- Ti2SnO6 [#162], Fe-for-Sn substitution (FeSn): r2SCAN with HSE06 band edges (remark: further charges may be stable) transition level above valence band (+4/-1) 0.93 eV, transition level below conduction band (+4/-1) 2.54 eV, transition level above valence band (-1/-2) 2.79 eV, transition level below conduction band (-1/-2) 0.68 eV
- 2H-MoS2 [P63/mmc], N on S's site next to a vacancy of S: r2SCAN transition level above valence band (+1/0) 0.06 eV, transition level above valence band (0/-1) 0.54 eV
- gallium sesquitelluride [#9], Sn-for-Ga substitution (SnGa), site at 0.03 0.25 0.5, multiplicity 4, Wyckoff letter a: HSE06 (remark: further charges may be stable) transition level above valence band (+1/-1) 0.86 eV, transition level below conduction band (+1/-1) 0.48 eV
- ordered Mg0.5Cd0.5Te0.5Se0.5 [#160], Li-for-Mg substitution (LiMg): DD-RSH-CAM transition level above valence band (0/-1) 0.11 eV, transition level below conduction band (0/-1) 2.24 eV